Computed values

perovskite modification of KTaO$_{3}$, (001) film at 0% biaxial strain, space group Pm-3m, pseudocubic axes a ≤ b, single domain at 0 K and fixed strain; r2SCAN+rVV10 with PBEsol's Born charges and ε∞ (remark: this method missed its lab check; the soft mode is very sensitive to the pseudopotentials); permittivity between fields of ±1 MV/cm (normal to the film) 136; polarization induced by 1 MV/cm (normal to the film) 11.94 μC/cm²; energy density stored at 1 MV/cm (normal to the film) 4.77 J/cm³
gas-phase dissociative ionization e⁻ + HfCp2Br → HfCpBr⁺ + Cp + 2 e⁻; r2SCAN-D4//ωB97X-D3(BJ) (remark: not checked against measurements); thermochemical threshold energy at 0 K 10.91 eV
PH$_{2}$(ads) → PH(ads) + H(ads) on the Mo(110) surface; RPBE//rev-vdW-DF2 (remark: not checked against measurements); reaction energy (each species adsorbed separately) -1.04 eV
amorphous HfO$_{2}$ surface bearing 6.7 OH groups per nm², inhibitor layer of (diethylamino)trimethylsilane (bound by SiMe3(NEt2) + H* → SiC3H9* + C4H11N), surface cell area 1.19 nm², 0.8 molecules nm⁻²; r2SCAN+rVV10 (remark: one patch of a glass that a learned potential made); mean length of the Si-O bonds to the surface 1.63 Å; mean Bader charge of a molecule's largest adsorbed fragment 0.84 e; change in the cell's dipole moment from the uninhibited surface (positive if its positive end points outward) 0.00 e Å
wurtzite AlN doped with 16.7% Sb on the cation sites, zero stress, single Al$_{40}$Sb$_{8}$N$_{48}$ SQS, lowest-energy unconstrained switching path found, 48 f.u. reversed; HSE06 on r2SCAN+rVV10 geometries (remark: not checked against measurements; the saddle is unconfirmed); switching barrier 39.9 meV per formula unit
otherwise clean Si(001)-2×1, reaction GeH2* → GeH* + H* (decomposition of an adsorbed fragment; the group's H moves to a surface Si atom that is bonded to its site) bridging neighbouring atoms of two dimers in one row (Si and Si), 2.36 nm² cell; transition-state theory on HSE06-D3(BJ)//r2SCAN+rVV10 (remark: r2SCAN+rVV10 missed its lab check on barriers; a state with two lone dangling bonds may have a lower, spin-polarized form); log10 of the rate constant of crossing the barrier in s⁻¹ (400 °C) 6.6; log10 of the rate constant of crossing the barrier in s⁻¹ (600 °C) 8.1; log10 of the rate constant of crossing the barrier in s⁻¹ (800 °C) 9.0; log10 of the rate constant of crossing the barrier in s⁻¹ (1000 °C) 9.7
bare C54-TiSi2(001), tricarbonyl(trimethylenemethane)ruthenium adsorbed on a full inhibitor layer of trimethoxy(propyl)silane (bound by Si(nPr)(OMe)3 → SiC5H13O2* + CH3O*; 1.3 per nm²), less one molecule per cell,, 1.57 nm² cell; r2SCAN+rVV10 (remark: not checked against measurements; the slab has a lower form); molecular adsorption energy (negative if bound) -3.27 eV
tetragonal (P42/nmc) ZrO2 with Ga on 12.5% of the cation sites and F on 6.25% of the anion sites, stress-free, one quasi-random Zr28Ga4O60F4 cell; r2SCAN+rVV10 (remark: not checked against measurements; the tetragonal cell is distorted, and is tetragonal only on average); mean optical permittivity 4.81
the gas-phase reaction Nb(CH3)3Cl2 → Nb(CH3)3Cl + Cl; CCSD(T)//PBE0-D3(BJ) (remark: not checked against measurements); reaction enthalpy at 298 K 374.8 kJ/mol
the gas-phase reaction [CaF2]2 → 2 CaF2; PBE0-D3(BJ) (remark: not checked against measurements); dissociation enthalpy at 298 K 260.2 kJ/mol; reaction entropy at 298 K and 1 bar 179 J/(mol K)
gas-phase dissociative ionization e⁻ + SiH3(tBu) → SiH2(tBu) + H⁺ + 2 e⁻; ωB97M-V//ωB97X-D3(BJ) (remark: not checked against measurements); thermochemical threshold energy at 0 K 17.42 eV
adsorbate-free Rh(111), N atom (bonded to 3 Rh of the surface) of adsorbed atomic N, coverage = 1.01/nm2; r2SCAN ΔSCF on r2SCAN+rVV10 geometries; core-level N 1s binding energy (from the Fermi level, calibrated to one measured line) 397.35 eV